## Mg3Zn5S5Te3 in P3m1, neutral Zn vacancy (site 4 of 5), 48-atom cell
r²SCAN results
average outward breathing displacement of the defect's nearest neighbours: 0.039 angstrom
greatest distance moved by any host atom: 0.329 angstrom

## Zr5C4N in Immm, neutral Zr vacancy (site 3 of 3), 30-atom cell
r²SCAN results
average outward breathing displacement of the defect's nearest neighbours: 0.152 angstrom
greatest distance moved by any host atom: 0.166 angstrom

## BaMgBiH in P3m1, neutral H vacancy, 32-atom cell
r²SCAN results
average outward breathing displacement of the defect's nearest neighbours: -0.032 angstrom
greatest distance moved by any host atom: 0.075 angstrom

## monoclinic YSc2In3N6 (yttrium scandium indium nitride) in Cm, #8, neutral N vacancy (V_N) (next to 3 In, 2 Sc and 1 Y), calculated in a cell of 24 atoms
r²SCAN results
average outward breathing displacement of the defect's nearest neighbours: 0.024 angstrom
greatest distance moved by any host atom: 0.122 angstrom

## tetragonal La4RhPd intermetallic in P4/mcc, #124, neutral La vacancy (V_La), calculated in a cell of 24 atoms
r²SCAN results
average outward breathing displacement of the defect's nearest neighbours: 0.184 angstrom
greatest distance moved by any host atom: 0.957 angstrom

## MgMnSi in P4/nmm, neutral Mg vacancy, 24-atom cell
GGA-PBEsol results
average outward breathing displacement of the defect's nearest neighbours: -0.004 angstrom
greatest distance moved by any host atom: 0.134 angstrom

## rhombohedral Ba2La2NiTe2O12 in R-3, #148, neutral La-on-Te antisite (La_Te), calculated in a cell of 38 atoms
r²SCAN results
average outward breathing displacement of the defect's nearest neighbours: 0.309 angstrom
greatest distance moved by any host atom: 0.358 angstrom

## orthorhombic VRuCoPt intermetallic in Pmmm, #47, neutral Pt-on-vanadium antisite (Pt_V), calculated in a cell of 32 atoms
r²SCAN results
average outward breathing displacement of the defect's nearest neighbours: 0.045 angstrom
greatest distance moved by any host atom: 0.081 angstrom

## tetragonal CaLaCo4P4 (calcium lanthanum cobalt phosphide) in P4/mmm, #123, neutral Ca vacancy (V_Ca), calculated in a cell of 40 atoms
r²SCAN results
average outward breathing displacement of the defect's nearest neighbours: -0.025 angstrom
greatest distance moved by any host atom: 0.039 angstrom

## trigonal Zr3IrRhAuZn3 in P3, #143, neutral Zn vacancy (V_Zn), calculated in a cell of 27 atoms
r²SCAN results
average outward breathing displacement of the defect's nearest neighbours: -0.031 angstrom
greatest distance moved by any host atom: 0.199 angstrom

## tetragonal TaNbIn intermetallic in I4mm, #107, neutral In vacancy (V_In), calculated in a cell of 27 atoms
r²SCAN results
average outward breathing displacement of the defect's nearest neighbours: -0.037 angstrom
greatest distance moved by any host atom: 0.258 angstrom

## tetragonal LaCu2BiO2Te2 in P4mm, #99, neutral Te vacancy (V_Te) (site 2 of 2), calculated in a cell of 32 atoms
r²SCAN results
average outward breathing displacement of the defect's nearest neighbours: -0.419 angstrom
greatest distance moved by any host atom: 0.419 angstrom

## AlB2-type NbB2, neutral B vacancy (V_B), calculated in a cell of 24 atoms
r²SCAN results
average outward breathing displacement of the defect's nearest neighbours: -0.002 angstrom
greatest distance moved by any host atom: 0.026 angstrom

## cubic ZrNbRu2 intermetallic in Fm-3m, #225, neutral Zr vacancy (V_Zr), calculated in a cell of 32 atoms
r²SCAN results
average outward breathing displacement of the defect's nearest neighbours: -0.040 angstrom
greatest distance moved by any host atom: 0.122 angstrom

## tetragonal ordered LaNi2Ge0.5Si1.5 in P-4m2, #115, neutral Ni vacancy (V_Ni) (site 1 of 3), calculated in a cell of 30 atoms
r²SCAN results
average outward breathing displacement of the defect's nearest neighbours: 0.068 angstrom
greatest distance moved by any host atom: 0.129 angstrom

## rhombohedral TiTaNb2Co12 intermetallic in R3m, #160, neutral Ti-on-Co antisite (Ti_Co) (next to 8 Co, 3 Nb and 1 Ti), calculated in a cell of 48 atoms
r²SCAN results
average outward breathing displacement of the defect's nearest neighbours: 0.055 angstrom
greatest distance moved by any host atom: 0.185 angstrom